La2EuH8 in Immm; r2SCAN; nearest neighbours (Eu–H) 2.36 Å; nearest neighbours (H–H) 2.36 Å; nearest neighbours (La–H) 2.38 Å